First-principles data

r2SCAN+rVV10 on r2SCAN geometries predicts that interstitial Rh in amorphous Zn2SiO4 (mean over cells' lowest sites) (remark: not checked against measurements; a learned potential made the glass) has a (3+/+) defect level above the top of the valence band of 1.08 eV, a (+/0) defect level above the top of the valence band of 2.29 eV and a (0/-) defect level above the top of the valence band of 2.41 eV.

DFT (PBEsol) predicts that tungsten atoms randomly occupying nickel lattice sites in NiSi2 (No. 225) (2.9 per 100 lattice sites, or 9% of the Ni sites) has a Fermi-level DOS per atom of 0.27 states/(eV atom).

LAK ΔSCF on r2SCAN geometries gives an In atom (neighbours O at 2.10, 2.15, 2.15, 2.17, 2.36 and 2.36 Å; nearest metal Ga at 3.00 Å) in amorphous In-Ga-Zn oxide (In:Ga:Zn = 3:2:1) (defect-free, quenched sample 8) (remark: not checked against measurements; a learned potential made the glass) an In 3d core-level shift (CLS) from the mean In binding energy in the pristine film of 0.13 eV.

r2SCAN ΔSCF on r2SCAN+rVV10 geometries predicts that a Cl atom (bonded to Hf of the surface) of reacted SiCl4 (split into Cl3Si (on Hf and O) and Cl (on Hf)) on (001) facet of monoclinic-phase HfO2, fluorinated to 7.6 bridging F per nm² (coverage 0.95 per nm²) (remark: not checked against measurements; one of several forms of this termination; the surface is metastable, as it has a lower form; other products may be lower) has a Cl 2p3/2 BE shift (reference: Cl attached to Si in SiCl4 vapor) of -3.06 eV, an initial-state contribution to the Cl 2p3/2 core-level shift relative to Cl bonded to Si in gas-phase SiCl4 of -1.53 eV and a final-state relaxation contribution to the Cl 2p3/2 chemical shift from chlorine bonded to silicon in the free SiCl4 molecule of -1.53 eV.

LAK on r2SCAN geometries gives an O vacancy (charge +1) in amorphous gallium zinc oxide with an atomic Ga:Zn ratio of 1:5 (remark: not checked against measurements; a learned potential made the glass; such forms are almost never the stable ones; some sites may ionize in a larger cell; some sites aren't minima in HSE06; some sites have a separate and much higher structure than the next lower charge's) a SD of the complete ESR hyperfine pattern from In, Ga and H (31-site average) of 31.8 mT, a σ of the entire EPR pattern (In, Ga and H hfs), min of 31 sites of 0.2 mT, an rms width of the whole ESR spectrum from In, Ga and H hyperfine splittings (largest of 31 sites) of 83.9 mT and a 1σ variation in the total rms hyperfine broadening of the ESR spectrum by In, Ga and H nuclei over 31 sites of 31.5 mT.

RPBE on r2SCAN geometries predicts that antimony in place of an ruthenium atom in amorphous Ru70Ta30 (mean over sites) (remark: not checked against measurements; a learned potential made the glass) has a site-substitution energy against elemental bulk Sb and Ru of 0.61 eV.

DFT (r2SCAN) predicts that vacancy-mediated migration of Li in ZrSi2 (No. 63) (on Si's site, paired with a vacancy of Si, axes c < a < b) has a net Bader charge of the Li atom in the transition state of 0.81 e, a transition-state lithium magnetic moment of 0 μ_B, a transition-state relaxation volume of 0.1 Å^3, a minimum Li-Si distance at the transition state of 2.42 Å and a minimum Li-Zr distance at the transition state of 2.73 Å.

r2SCAN+rVV10 predicts that a loss peak (mostly the N-H stretch of weakly hydrogen-bonded NH bonded to two Si) in the infrared difference spectrum (after less before, reacting groups only, field normal to the surface, 20 cm-1 line width) of the step N-H* + HfI4 → N-HfI3* + HI on β-Si3N4(0001) functionalized with NH2 at 6.0/nm² and NH at 6.0/nm² (1.5 nm² cell) (remark: such values missed their lab check in r2SCAN+rVV10; the product may have lower forms) has an ω_harm of 3393 cm-1.

HSE06 on r2SCAN geometries predicts that an O atom (neighbours Ga at 1.92 Å (which has 4 O), In at 2.10 Å (6 O), In at 2.13 Å (5 O); 2.61 Å from the defect) at interstitial H (charge -1; as H on metal; nearest metals Ga at 1.6 Å, In at 2.9 Å, In at 3.1 Å, Zn at 3.2 Å and In at 3.3 Å) in a-In–Ga–Zn–O with cation ratio In:Ga:Zn = 10:1:1 (remark: such values missed their lab check; a learned potential made the glass; the structure isn't a minimum in HSE06; usually not the lowest form at this charge) has a ¹⁷O C_Q of 5.90 MHz and a quadrupole asymmetry parameter η of 0.12.

hybrid DFT (HSE06) gives a Si atom (bonded to 2 O at 1.58 to 1.59 Å and 1 C at 1.82 Å; 2.2 Å from the defect's centre; 1.2 Å into the amorphous SiO2 from the interface at the C face (000-1) of 4H-SiC) at an O vacancy (charge +2; 1.5 Å into the amorphous SiO2 from the interface at the C face (000-1) of 4H-SiC) in a stack of nitrided SiO2 on the (0001) and (000-1) faces of 4H-SiC (remark: one small model of the interface) a ground-state Si partial charge from intrinsic atomic orbitals of 1.64 e.

r2SCAN+rVV10 gives a short-circuited stack of SrO-terminated SrRuO3(001) bottom electrode, tetragonal P4mm PbTiO3 (001) film and Ir(001) top electrode (17 cation planes thick, ending in TiO2, cubic perovskite SrRuO3 and fcc Ir strained to fit the film, abrupt single-domain model, polarized away from the top interface) (remark: not checked against measurements) an out-of-plane strain at the film center relative to bulk with the same in-plane lattice parameters of -1.5 % and an average out-of-plane polar cation–anion displacement in the bulk of 0.41 Å.

RPBE//rev-vdW-DF2 gives bond cleavage in CH3CH2OH* yielding CH3CH2O* and H* on the (110) facet of Mo after preadsorption of 2.3 C5H4Et per nm² (1.75 nm² cell) (remark: it binds differently on the clean surface; the clean surface's cell may differ in width) an ETS(covered) − ETS(clean), both relative to the gas phase of 0.74 eV.

r2SCAN+rVV10 gives a bilayer of α-In2Se3-type In2Te3, top layer fourfold side down and bottom layer fourfold side up, sliding from AcBbA BcCaB to AcBbA CaAbC stacking (sites lettered from the bottom, anions in capitals) (remark: this method missed its lab check; a layer's own planes slip at some shifts, so it may keep its form only by symmetry) a shear DW width (FK model) of 3.61 nm.

DFT (r2SCAN) predicts that a Si–O defect pair (Si_Ga–O_i) in β-Ga2O3 (charge +1, at a 4-fold site of Ga and a 3-fold site of O, Cs symmetry, local vibrational mode: the 5th highest of 5, mainly a stretch of Si-O) (remark: its lab check passed, but had no case like this; may lie within the host's longitudinal optical band) has a change in harmonic wavenumber when the defect's silicon-28 atom is replaced by silicon-30 of -1.2 cm-1 and a harmonic wavenumber shift Δν on substituting ¹⁸O for ¹⁶O at the defect's oxygen site of -13.0 cm-1.

r2SCAN+rVV10 gives the band of the umbrella of CH3 bonded to N (6 modes per cell) at the reacting site after the step O-H* + Hf(NMe2)4 → O-Hf(NMe2)3* + HNMe2 on hydroxylated MgO(111) with 13.1 bridging OH groups per nm² (0.9 nm² cell) (remark: such values missed their lab check in r2SCAN+rVV10; the product may have lower forms) an intensity-weighted harmonic frequency ΣI_iω_i/ΣI_i of 1426 cm-1 and a harmonic frequency with H replaced by D of 1060 cm-1.

RPBE ΔSCF on r2SCAN+rVV10 geometries predicts that a surface Ti atom (bonded to H and 9 Ti, and to N, C and Si of the adsorbate; 0.3 Å above the adsorbate-free surface's top heavy atom) beside reacted SiMe2(NMe2)2 (split into C4H10NSi (on Ti), 2 × H (on Ti) and C2H6N (on Ti)) on bare Ti(0001) surface (coverage 0.84 per nm²) (remark: its lab check passed, but had no case like this; other products may be lower) has a Ti 2p3/2 core-level binding energy relative to EF (calibrated against one experimental peak) of 454.00 eV and a Ti 2p3/2 core-level shift with respect to the substrate line of 0.27 eV.